| compound | space group | method | remark | FeBiO4–FeSbO4 mixing energy (Cmmm endmembers as reference) [meV/atom] |
|---|---|---|---|---|
| Fe2BiSbO8 | Immm | PBEsol+U | not the ground state; doubtful: it includes the strain energy of another functional's geometry | 5.836 |